When InSc3Y2N6 (C2/m) is calculated with DFT (PBE), the average volume per atom is 13 Å^3/atom.
When GaSc2InN4 (I-4m2) is calculated with DFT (PBE), the a-axis lattice constant is 4.576 Å, the c lattice constant is 8.857 Å, the crystallographic density Dx is 5.918 g/cm^3, the mean NN distance is 2.185 Å, the shortest center-to-vertex distance in the In coordination polyhedron is 2.264 Å and the longest In bond length in the first coordination shell is 2.289 Å.
When wurtzite indium(III) antimonide is calculated with PET-OMat-S (machine-learned potential), the lowest optical-branch frequency at the BZ center (negative for an imaginary mode) is 30.75 1/cm.
We ran DFT (PBE) on CoNiSi (P3m1) and found that its bulk resistivity × MFP, directional mean is 11.91 10⁻¹⁶ Ω m², its ab-plane ρ × λ is 10.17 10⁻¹⁶ Ω m² and its ρ0λ along c is 18.11 10⁻¹⁶ Ω m².
We ran PET-MAD-S 1.6+D3(BJ) (machine-learned potential) on GeSSe (P3m1) and found that its formation energy is -0.3 eV atom⁻¹.
We ran MS2 on NiFeB2 (P2/c) (remark: doubtful: it includes the strain energy of another functional's geometry) and found that its total energy with respect to the I-4m2-ordered phase is 28.99 meV/atom.
We ran rSCAN on BiCuS2 (P3m1) (pressure: 6 GPa) and found that its density of states N(E) averaged over approximately EF ± 0.2 eV is 0.555 states/eV per atom and its average Fermi velocity is 4.380 10⁵ m/s.
When Cu2CaSrSe4 (P4/mmm) (ε_biax = -0.75% in the (100) plane) is calculated with DFT (PBE), the average volume per atom is 24 Å^3/atom.
We ran DFT-LDA on CdMgSeTe (Pmm2) and found that its formation energy is -0.7 eV atom⁻¹.
When strontium iron niobate (Sr2FeNbO6) (P4/mmm) is calculated with MACE-MPA-0 (machine-learned potential), the average volume per atom is 13 Å^3/atom.
We ran MACE-MPA-0 (machine-learned potential) on Ir5Pt3Si4 (P3m1) (remark: without LO-TO splitting) and found that its top zone-centre optical mode is 358 1/cm.
We ran r2SCAN+D3(BJ) on TlSbO2 (P4mm) and found that its calculated minimum vertical band gap is 2.125 eV.
We ran DFT-LDA on HZO (HfZrO4) (I-4m2) and found that its average volume per atom is 14 Å^3/atom.
We ran GFN1-xTB (tight binding) on InB7N8 (Cmm2) (pressure: 8 GPa) and found that its calculated bandgap energy is 1.9 eV.
We ran PBE+D3(BJ) on Al4Te2SeS (Pm) and found that its lowest optical-branch frequency at the BZ center (negative for an imaginary mode) is 52.07 1/cm.
We ran r2SCAN meta-GGA on CsKCl2 (Cmcm) and found that its crystallographic density Dx is 2.812 g/cm^3, its mean NN distance is 3.156 Å, its a-axis lattice constant is 4.337 Å, its b is 21.82 Å, its c lattice constant is 6.064 Å and its average distance from the K site to its 5 nearest neighbors is 3.049 Å.
We ran DFT (PBE) on zirconium oxide (ZrO2) (P4_2/nmc) and found that its shear modulus (VRH average) is 50.70 GPa, its E_Hill is 138.0 GPa, its elastic constant C12 is 210.1 GPa, its elastic constant C13 is 52.84 GPa and its elastic constant C33 is 250.8 GPa. Experimentally, it has a Young's modulus of 210 GPa (tetragonal, ceramic, approximate value, Y2O3-stabilised). Experimentally, ZrO2 (monoclinic, P21/c) has a shear modulus of 96.5 GPa.
We ran DFT (PBEsol) on NbTaAs2 (Imm2) (ε_biax = +1% in the (001) plane) and found that its average volume per atom is 17 Å^3/atom.
We ran r2SCAN meta-GGA on hafnium dioxide (HfO2) (P4_2/nmc) (uniaxial strain ε = -1.6% along [100]) (remark: without LO-TO splitting) and found that its top zone-centre optical mode is 687 1/cm. When unstrained HfO2 (monoclinic, P21/c) is measured, the highest zone-centre phonon is 774 cm⁻¹ (highest Raman-active mode, Raman spectroscopy).
We ran DFT-LDA on AuAg9In2 (Cmmm) (+2.25% shear strain between [001] and [010]) and found that its density of states N(E) averaged over approximately EF ± 0.4 eV is 0.294 states/eV per atom.
When CrTiCP (Pm) is calculated with PW91, the density of states N(E) averaged over approximately EF ± 0.4 eV is 0.754 states/eV per atom.
We ran GFN1-xTB (tight binding) on MoTiS4 (P-6m2) (ε_biax = +3% in the (0001) plane) (remark: doubtful: it relaxed to a cell whose proportions differ from the given one's by over 8%) and found that its strain energy is 17.62 meV/atom and its average in-plane stress (tensile positive) is 4.811 GPa.
When tetragonal BaO2 (I4/mmm) is calculated with r2SCAN meta-GGA, the calculated bandgap energy is 2.7 eV.
When Ni2Cs6O5 (C2/m) is calculated with r2SCAN meta-GGA, the calculated band gap on the k-point mesh, which may exceed the true gap (0 if below 0.1 eV) is 1.27 eV.